DFT results

Li$_{4}$W$_{5}$Ta (No. 65) was studied in DFT (LDA) (remark: doubtful: the cell and its end members may not have kept one structure), where its mixing enthalpy with respect to I4/mmm Ta$_{3}$Li$_{2}$ and I4/mmm W$_{3}$Li$_{2}$ equals 28.03 meV per atom.